Computed values

| compound | symmetry | method | result |
|---|---|---|---|
| CaCdGe | P4/nmm | hybrid DFT (HSE06) | elastic stiffness constant C33 97.53 GPa; elastic stiffness constant C44 32.96 GPa; Hill-averaged Poisson ratio 0.244; longitudinal sound velocity vl (polycrystalline) 4.255 km/s; polycrystalline transverse sound velocity 2.477 km/s; elastic-constant Debye temperature TD 283.5 K |
| NbP4TaW2 | P-6m2 | DFT-PBEsol | elastic stiffness constant C33 473.7 GPa; elastic stiffness constant C44 208.4 GPa; Hill-averaged Poisson ratio 0.245; longitudinal sound velocity vl (polycrystalline) 6.269 km/s; polycrystalline transverse sound velocity 3.642 km/s; elastic-constant Debye temperature TD 489.7 K |
| CuGe2La2Pd | P-6m2 | DFT-PBEsol | elastic stiffness constant C33 98.84 GPa; elastic stiffness constant C44 38.83 GPa; Hill-averaged Poisson ratio 0.320; longitudinal sound velocity vl (polycrystalline) 4.260 km/s; polycrystalline transverse sound velocity 2.193 km/s; elastic-constant Debye temperature TD 261.5 K |
| NSc2TiZn | P4/mmm | DFT-PBEsol | elastic stiffness constant C33 297.8 GPa; elastic stiffness constant C44 95.55 GPa; isotropically averaged Drude plasma energy 2.946 eV; intraband plasma energy for polarisation parallel to the basal plane 2.624 eV; intraband plasma frequency ωp (E ∥ c) 3.500 eV; product of resistivity and electron mean free path, averaged over directions 19.68 10⁻¹⁶ Ω m² |
| TiWRu6 | P4/mmm | DFT-PBEsol | elastic stiffness constant C33 430.3 GPa; elastic stiffness constant C44 183.5 GPa; Hill-averaged Poisson ratio 0.293; longitudinal sound velocity vl (polycrystalline) 6.299 km/s; polycrystalline transverse sound velocity 3.411 km/s; elastic-constant Debye temperature TD 471.7 K |
| Pt3SSe2Te3 | P3m1 | HSE06+D3(BJ) | elastic stiffness constant C33 78.36 GPa; elastic stiffness constant C44 61.60 GPa; Hill-averaged Poisson ratio 0.243 |
| GePb3Sn2 | P3m1 | DFT-PBEsol | elastic stiffness constant C33 60.83 GPa; elastic stiffness constant C44 12.87 GPa; Hill-averaged Poisson ratio 0.325; longitudinal sound velocity vl (polycrystalline) 2.777 km/s; polycrystalline transverse sound velocity 1.415 km/s; elastic-constant Debye temperature TD 143.0 K |
| NScSnZr | P-6m2 | DFT-PBEsol | elastic stiffness constant C33 241.2 GPa; elastic stiffness constant C44 89.39 GPa; Hill-averaged Poisson ratio 0.241; longitudinal sound velocity vl (polycrystalline) 6.052 km/s; polycrystalline transverse sound velocity 3.535 km/s; elastic-constant Debye temperature TD 457.3 K |
| GaHfZr4 | P4/mmm | DFT-PBEsol | elastic stiffness constant C33 135.9 GPa; elastic stiffness constant C44 47.91 GPa; isotropically averaged Drude plasma energy 4.329 eV; intraband plasma energy for polarisation parallel to the basal plane 4.844 eV; product of resistivity and electron mean free path, averaged over directions 10.63 10⁻¹⁶ Ω m²; basal-plane resistivity scaling figure of merit (ρ0λ) 8.271 10⁻¹⁶ Ω m² |
| CaN2Ti | R-3m | DFT-PBEsol | elastic stiffness constant C33 416.1 GPa; elastic stiffness constant C44 140.8 GPa; Hill-averaged Poisson ratio 0.201; longitudinal sound velocity vl (polycrystalline) 9.481 km/s; polycrystalline transverse sound velocity 5.798 km/s; elastic-constant Debye temperature TD 848.9 K |
| LuRuIrGa2 | I-4m2 | hybrid DFT (HSE06) | elastic stiffness constant C33 200.6 GPa; elastic stiffness constant C44 0.62 GPa; Hill-averaged Poisson ratio 0.426; longitudinal sound velocity vl (polycrystalline) 3.829 km/s; polycrystalline transverse sound velocity 1.379 km/s; elastic-constant Debye temperature TD 179.4 K |
| SbSnTi2Zr2 | I4mm | DFT-PBEsol | elastic stiffness constant C33 214.8 GPa; elastic stiffness constant C44 58.55 GPa; Hill-averaged Poisson ratio 0.302; longitudinal sound velocity vl (polycrystalline) 5.257 km/s; polycrystalline transverse sound velocity 2.798 km/s; elastic-constant Debye temperature TD 342.2 K |